First-principles data

compound; symmetry; system; functional; VBM depth below vacuum [eV]
monoclinic Ag2PdF4(0 1 0) surface; P2_1/c; 13.1 Å thick layer; HSE06; 7.07
tetragonal Na2MgSnSe4(1 0 0) surface; I-4; 10.3 Å thick layer; HSE06; 6.48
orthorhombic Sr3SSe2(0 1 0) surface; Immm; 12.3 Å thick layer; HSE06; 5.07
zinc-blende BeO(1 1 0) surface; -; 5.4 Å thick layer; r2SCAN; 7.52
orthorhombic ScCuSnS3(1 1 0) surface; Cmc2_1; 10.8 Å thick layer; HSE06; 5.62
Ba2ThAg2Se5; C2/m; (010) surface, 8.7 Å film; PBEsol; 4.54
rhombohedral RbCaCl3(11-20) surface; R3c; 15.1 Å thick layer; PBEsol+D3; 6.77
rhombohedral ordered Ga0.25Al0.75P0.25Sb0.75(11-20) surface; R3m; 10.6 Å thick layer; r2SCAN; 5.14